{"compound": "SrBeF4", "space_group": "I41/amd", "system": "anion: F", "method": "r2SCAN meta-GGA", "energy of hydrolysis to HF [eV per H₂O]": 0.47}